Q: What does r2SCAN meta-GGA give for M-YNbO4?
A: The min. internuclear distance is 1.854 Å.